First-principles data

r²SCAN predicts that RbMg₄Sb₃ (P4/mmm, tetragonal) (+1% strain along [001], no Poisson relaxation) has a mean electron effective mass of 0.38 m_e.
HSE gives SrS3 (Aea2) (remark: doubtful: two programs disagree under PBEsol) a mean electron effective mass of 0.79 m_e.